PH3 on GaN(10-10) with OH on all top Ga sites and H on all top N sites, one per site (molecular adsorption, coverage 1.01 nm⁻²) was studied in r2SCAN+rVV10, where its Bader charge on the adsorbate (net, positive for electron loss) equals 0.02 e and its vacuum-level change caused by the adsorbate equals -0.20 eV.

A complex of F in an interstitial position and a substitutional B impurity at the C site in 4H-SiC (4H polytype, charge -1, spin 1/2, on the quasi-cubic site of C, about Cs symmetry, nucleus: C with 4 Si at 1.88 to 1.90 Å, 3.04 Å from the atom with the most spin, mean of 2 alike) was studied in DD-PBE0 on HSE06 geometries (remark: this charge is never the stable one), where its ¹³C Fermi contact term a equals 9.82 MHz, its ¹³C anisotropic hyperfine parameter b (A∥ = a + 2b) equals 2.90 MHz and its Voronoi spin population of the atom equals 0.025 electrons.

Within r2SCAN + transition-state theory, interstitial hydrogen in amorphous indium tungsten oxide (In:W = 5:1) (N = 165 atoms, sample 2) (remark: a learned potential made the glass; the activation energy is too high, to judge by measurements on In-Ga-Zn oxides) is found to have a diffusion activation energy of the defect (charge state +1, 100–400 °C) of 1.64 eV and a log10 of the Arrhenius prefactor of the diffusivity in cm²/s for charge +1 between 100 and 400 °C of -1.5.

The etch step (*N)(*O)2Si(NH2) + HF(g) + HF(g) → (*O)2SiF(NH2) + *NH + HF(g) (HF breaking the Si-N back bond, with a second HF as the proton's relay) on amorphous Si2N2O terminated with 1.7 NH2, 3.4 OH and 3.4 NH groups per nm² (Si site, starting coordination 2 O (1.63, 1.64 Å) + 2 N (1.71, 1.72 Å), rupture of the 1.72 Å bond, lateral cell area 1.18 nm²) was studied in HSE06-D3(BJ)//r2SCAN+rVV10 (remark: its edge-sharing tetrahedra may be unusually reactive; one patch of a glass that a learned potential made; one site of one small amorphous model; the surface is metastable, as it has a lower form), where its calculated thin-slab band gap including surface states after the reaction step and removal of any gaseous product equals 5.08 eV, its highest occupied orbital energy ε_HOMO of the slab relative to E_vac (post-step, any volatile product removed) equals -6.11 eV and its E_LUMO of the reacted slab (E_vac = 0, any gas product removed) equals -1.03 eV.

An O atom (bonded to 1 Ga and 3 Zn; 3.21 Å from the defect) at an O vacancy holding one H (charge +1; as H on metal; the missing O was bonded to 1 Ga and 2 Zn; nearest metals Ga at 1.8 Å, Zn at 1.9 Å, Zn at 2.4 Å, Zn at 3.3 Å and Zn at 3.4 Å) in a-GaZnO (Ga:Zn = 1:2) was studied in HSE06 on r2SCAN geometries (remark: such values missed their lab check; a learned potential made the glass), where its ¹⁷O quadrupolar coupling constant C_Q equals -2.17 MHz.

Within LDA on r2SCAN+rVV10 geometries, an (100)-oriented 180° domain boundary in polar orthorhombic ZrO2, space group Pca2_1 (tetragonal pattern retained, half-cell shift of the polar layers, εa = 0% and εb = -3% normal to the polar axis) (remark: not checked against measurements; the saddle didn't converge) is found to have a barrier to translate the whole wall by one step with each O remaining in its original cation tetrahedron of 0.4 mJ/m².

A Zn atom (in C2H5Zn; bonded to C, and to 2 O of the surface) of the adsorbed product of the step O-H* + ZnEt2 → O-ZnEt* + C2H6 on chlorinated α-Al2O3(0001), with 5.1 terminal Cl and 5.1 bridging OH per nm² (coverage 0.73 × 10¹⁴ cm⁻²) was studied in HSE06 ΔSCF on r2SCAN+rVV10 geometries (remark: its lab check passed, but had no case like this; its calibration, in a metal, may not carry over; the product may have lower forms), where its Zn 2p3/2 core-level binding energy (CLBE, from the surface's pre-adsorption vacuum level, aligned to one measured peak) equals 1028.98 eV.

Within r2SCAN+rVV10, the reaction As-As + HF → As-F + H-As of one molecule with one As-As bond in non-crystalline As2Se3 (scissile homonuclear As–As bond of 2.57 Å, picked for low TS energy, attacked As bound to 2 Se and 1 As, leaving As bound to 2 Se and 1 As at angles of 93° and 104° to the bond) (remark: this method missed its lab check on reaction energies; a learned potential made the glass) is found to have a reaction energy relative to the gas-phase molecule and the pristine glass (negative = exothermic) of 0.19 eV.

a shorted capacitor of polar (Pca21) Hf0.5Zr0.5O2 (001) between Ta-ended TaN(111) electrodes (8 cation planes thick, ordered alloy, rock-salt TaN strained to fit the film, abrupt single-domain model, polarization counted from cubic fluorite, with 1 O removed for each outermost cation at its top interface, polarized away from the top interface, at the interface that the polarization points away from) was studied in r2SCAN+rVV10 (remark: not checked against measurements), where its surface density of contacts between the film's Zr and the electrode's Ta equals 13.9 per nm², its shortest Zr(film)–Ta(electrode) distance equals 2.96 Å, its average Zr(film)–Ta(electrode) bond length equals 3.35 Å, its surface density of contacts between the film's Hf and the electrode's Ta equals 13.9 per nm², its shortest Hf(film)–Ta(electrode) distance equals 2.98 Å and its average Hf(film)–Ta(electrode) bond length equals 3.38 Å.

Within r²SCAN, an O atom (bonded to 4 In at 2.09 to 2.28 Å) in amorphous In-Ga-Zn oxide (In:Ga:Zn = 3:1:1) (defect-free, quenched sample 5) (remark: such values missed their lab check; a learned potential made the glass) is found to have a ¹⁷O quadrupolar coupling constant C_Q of -1.32 MHz and an EFG tensor asymmetry of 0.09.

A loss peak (mostly the Si-H stretch of SiH bonded to three Mo) in the infrared difference spectrum (after less before, reacting groups only, field normal to the surface, 20 cm-1 line width) of the step Cl* + SiH3* → SiH3Cl (earlier: SiH3Cl dissociates at its bond to Cl) on bare Mo(110) (1.1 nm² cell) was studied in r2SCAN+rVV10 (remark: such values missed their lab check in r2SCAN+rVV10; the product may have lower forms), where its harmonic vibrational wavenumber ν̃ equals 2196 cm^-1.

the dissociation of Ni(CH3N(CH2)CH2CH2N(CH3)CH3)Cl2* into NiCl2* and CH3N(CH2)CH2CH2N(CH3)CH3* on Al/Ni-terminated NiAl(110) was studied in RPBE//rev-vdW-DF2 (remark: this method puts whole depositions too far uphill), where its reaction energy with each species adsorbed separately equals -0.10 eV.